DFT results

According to WC, Cu_Zn in Mg2ZnSSe2 (No. 36) (1 in 8) has a M_tot per cell of 0.990 Bohr magnetons and a largest on-site spin moment of 0.325 Bohr magnetons.
At the DFT (r2SCAN) level, B_Ge (site 2 of 2) in SiGe2N4 (No. 11) (1 in 8) (remark: doubtful: the moment doesn't fit the electron count, so bands are partly filled on this k-mesh) shows a M_tot per cell of 0.874 Bohr magnetons and a largest on-site spin moment of 0.264 Bohr magnetons.
At the mBEEF level, W substituting for V in GdVO4 (I41/amd) (25% W) (remark: doubtful) shows a M_tot per cell of 28.05 Bohr magnetons and a largest on-site spin moment of 6.826 Bohr magnetons.
According to DFT (PBEsol), Se substituting for Br in Rb2TeBr4I2 (I4/m) (1 in 20) has a M_tot per cell of 1 Bohr magnetons and a largest on-site spin moment of 0.433 Bohr magnetons.
According to DFT (PBEsol), I_S (site 2 of 2) in K2CdSnS4 (No. 5) (25% I) (remark: doubtful: the moment doesn't fit the electron count, so bands are partly filled on this k-mesh) has a M_tot per cell of 0.842 Bohr magnetons and a largest on-site spin moment of 0.159 Bohr magnetons.
At the DFT (PBEsol) level, Ni_Co^{×} in ZrCoNiZn (No. 216) (32-atom cell) (remark: doubtful) shows a M_tot per cell of 2.8 Bohr magnetons and a largest on-site spin moment of 0.387 Bohr magnetons.
According to HLE16, Pb substituting for Al (site 2 of 2) in KAlS2 (C2) (1 in 8) has a M_tot per cell of 1.008 Bohr magnetons and a largest on-site spin moment of 0.247 Bohr magnetons.
At the HSEsol level, Mn_Co in tricobalt nitride (No. 182) (1 in 18) shows a M_tot per cell of 26 Bohr magnetons and a largest on-site spin moment of 3.173 Bohr magnetons.
At the SCAN+rVV10 level, Vac_I^{×} (site 3 of 3) in Mg2BrI3 (No. 6) (24-atom cell) shows a M_tot per cell of 0.999 Bohr magnetons and a largest on-site spin moment of 0.039 Bohr magnetons.
According to DFT (r2SCAN), Vac_Ni^{×} in layered perovskite Rb2NiF4 (28-atom cell) has a M_tot per cell of 0.000 Bohr magnetons and a largest on-site spin moment of 1.670 Bohr magnetons.
According to WC, Vac_Rb^{×} in Rb2ScInCl6 (No. 148) (30-atom cell) has a M_tot per cell of 0.998 Bohr magnetons and a largest on-site spin moment of 0.404 Bohr magnetons.
At the r2SCAN+rVV10 level, Ir_Co in Sr2CoTaO6 (No. 225) (1 in 4) shows a M_tot per cell of 12 Bohr magnetons and a largest on-site spin moment of 3.019 Bohr magnetons.